Calculated properties

[r2SCAN ΔSCF on r2SCAN+rVV10 geometries] hydroxylated m-HfO2(-111) termination (per nm²: 2.3 terminal OH, 2.3 μ-OH, 2.3 H2O), O atom (in C5H7O2; bonded to C, and to Hf of the surface) of reacted acetylacetone (enol) (split into C5H7O2 (on Hf) and H (on O)), adsorbate coverage of 0.76 per nm² (remark: not checked against measurements; other products may be lower): core-level O 1s binding-energy shift (relative to O bonded to C in gaseous Hacac) = -0.83 eV, initial-state part of the O 1s shift (relative to O bonded to C in gaseous Hacac) = 0.47 eV, final-state (screening) part of the O 1s shift (relative to O bonded to C in gaseous Hacac) = -1.30 eV
[r2SCAN ΔSCF] amorphous indium gallium zinc oxide with an atomic ratio of In:Ga:Zn = 1:2:1, O atom (of a hydroxyl; neighbours Zn at 1.95 Å (which has 4 O), Zn at 1.95 Å (4 O), In at 2.64 Å (4 O); H at 0.979 Å; 0.98 Å from the defect) at interstitial H (charge -1; as a hydroxyl; nearest metals Zn at 2.3 Å, Zn at 2.4 Å, Ga at 2.6 Å, Zn at 2.8 Å and Ga at 3.1 Å) (remark: a learned potential made the glass; metals trap two of the electrons, and in HSE06 such forms are almost never as stable as charge +1; without the cell's charged background, about 0.2 eV higher per unit of positive charge): core-level O 1s binding-energy shift (relative to its element's mean in the defect-free film) = 0.51 eV
[HSE06 ΔSCF on r2SCAN geometries] indium zinc oxide (amorphous, 2 In per 1 Zn), O atom (neighbours Zn at 2.05 Å (which has 4 O), In at 2.09 Å (5 O), In at 2.22 Å (6 O), In at 2.22 Å (6 O); 3.5 Å from the defect) at an O vacancy holding one H (charge -1; as H on metal; the missing O was bonded to 2 In and 1 Zn; nearest metals In at 1.4 Å, In at 2.0 Å, Zn at 3.1 Å, Zn at 3.2 Å and In at 3.7 Å) (remark: not checked against measurements; a learned potential made the glass; metals trap two of the electrons, and in HSE06 such forms are almost never as stable as charge +1; includes a lasting rearrangement of the glass; without the cell's charged background, about 0.2 eV higher per unit of positive charge): core-level O 1s binding-energy shift (relative to its element's mean in the defect-free film) = 0.08 eV
[PBEsol ΔSCF on r2SCAN geometries] zircon-type HfSiO4, hafnium–oxygen divacancy (VHf–VO), charge 0, atom: O with 1 O at 1.49 Å, 1 Si at 1.71 Å and 1 Hf at 2.37 Å, 2.3 Å from the defect (remark: such values missed their lab check; less sure, as charge may have moved towards the hole): core-level O 1s binding-energy shift (relative to the perfect crystal) = 2.03 eV
[r2SCAN ΔSCF on r2SCAN+rVV10 geometries] hydroxylated hexagonal La2O3(0001) (10.0 OH/nm²), surface O atom (bonded to H and 2 La, and to Zr of the adsorbate; donating an H bond to O; 0.1 Å below the adsorbate-free surface's top heavy atom) beside the adsorbed product of the step O-H* + O-Zr(C5H5)(NMe2)2* → (O)2Zr(C5H5)(NMe2)* + HNMe2 (earlier: ZrCp(NMe2)3 binds at O-H and loses NMe2 as HNMe2), adsorbate coverage of 0.83 per nm² (remark: its lab check passed, but had no case like this; one of several forms of this termination; the surface is metastable, as it has a lower form; the substrate's O line converged slowly; the product may have lower forms; a little less sure, as it converged slowly): core-level O 1s binding-energy shift (relative to the substrate's own line) = 2.55 eV, final-state (screening) part of the O 1s shift (relative to the substrate's own line) = 1.18 eV
[r2SCAN ΔSCF] indium gallium oxide (amorphous, 1 In per 2 Ga), O atom (neighbours Ga at 1.96 Å (which has 5 O), Ga at 1.98 Å (5 O), In at 2.23 Å (5 O), In at 2.29 Å (5 O); 3.21 Å from the defect) at interstitial H (charge -1; as H on metal; nearest metals Ga at 1.8 Å, In at 2.1 Å, In at 2.4 Å, In at 3.3 Å and Ga at 3.5 Å) (remark: not checked against measurements; a learned potential made the glass; usually not the lowest form at this charge; includes a lasting rearrangement of the glass; without the cell's charged background, about 0.2 eV higher per unit of positive charge): core-level O 1s binding-energy shift (relative to its element's mean in the defect-free film) = -0.67 eV
[RPBE ΔSCF on r2SCAN+rVV10 geometries] Ni(111) (clean surface), O atom (in ClMoO2; bonded to Mo, and to Ni of the surface; one of 2 alike) of the adsorbed product of the step MoO2Cl2 → MoO2Cl* + Cl*, adsorbate coverage of 1.20 per nm² (remark: not checked against measurements; the product may have lower forms): core-level O 1s binding-energy shift (relative to O bonded to Mo in gaseous MoO2Cl2, after adding the adsorbate-free surface's work function) = -3.29 eV
[LAK ΔSCF on r2SCAN geometries] amorphous indium gallium zinc oxide with an atomic ratio of In:Ga:Zn = 2:1:3, O atom (neighbours Zn at 1.98 Å (which has 4 O), Zn at 2.00 Å (5 O), Zn at 2.08 Å (4 O), In at 2.18 Å (5 O); 2.71 Å from the defect) at an O vacancy (charge +2; the missing O was bonded to 2 In and 1 Zn; nearest metals Zn at 2.3 Å, In at 2.3 Å, In at 2.8 Å, In at 3.1 Å and In at 3.2 Å) (remark: not checked against measurements; a learned potential made the glass; without the cell's charged background, about 0.2 eV higher per unit of positive charge): core-level O 1s binding-energy shift (relative to its element's mean in the defect-free film) = -0.20 eV
[PBEsol ΔSCF on r2SCAN geometries] rutile GeO2 [P42/mnm], gallium-on-germanium substitution paired with a silicon-on-germanium substitution (GaGe–SiGe), charge -1, atom: O with 1 Si at 1.75 Å, 1 Ge at 1.87 Å and 1 Ga at 1.95 Å, 1.8 Å from the defect (remark: such values missed their lab check): core-level O 1s binding-energy shift (relative to the perfect crystal) = -0.66 eV
[r2SCAN ΔSCF on HSE06 geometries] Al2O3 on Al0.25Ga0.75N(0001), added O atom (bonded to 1 H at 0.96 Å, 1 Ga at 1.84 Å and 1 Al at 1.96 Å; 0.7 Å into the amorphous Al2O3 from the interface at the Ga face (0001) of Al0.25Ga0.75N) at a Ga dangling bond (backed by three N) with added OH (charge 0; 0.3 Å into the amorphous Al2O3 from the interface at the Ga face (0001) of Al0.25Ga0.75N) in a stack (remark: atoms' shifts narrowly missed their lab check; one small model of the interface; the glass has partly ordered): core-level O 1s binding-energy shift (relative to the mean line inside the amorphous Al2O3 without the defect) = 1.03 eV
[PBEsol ΔSCF on HSE06 geometries] (001)Si/Si4O5N2 structure, O atom (bonded to 2 Si at 1.65 to 1.67 Å with an angle of 143°; 2.4 Å from the defect's centre; 0.4 Å into the Si from the interface) at interstitial H (charge 0; spin moment 1 μB; at the interface) in a stack (remark: atoms' shifts narrowly missed their lab check; one small model of the interface; the mean of any spin-split line; atoms move off their sites): core-level O 1s binding-energy shift (relative to the same atom without the defect) = 0.24 eV
[r2SCAN ΔSCF] gallium zinc oxide (amorphous, 5 Ga per 1 Zn), O atom (of a hydroxyl; neighbours Ga at 1.89 Å (which has 5 O), Ga at 1.89 Å (4 O); H at 1.001 Å; 1.0 Å from the defect) at interstitial H (charge -1; as a hydroxyl; nearest metals Ga at 2.4 Å, Ga at 2.5 Å, Ga at 2.5 Å, Ga at 2.6 Å and Zn at 2.6 Å) (remark: a learned potential made the glass; metals trap two of the electrons; includes a lasting rearrangement of the glass; without the cell's charged background, about 0.2 eV higher per unit of positive charge): core-level O 1s binding-energy shift (relative to its element's mean in the defect-free film) = 1.24 eV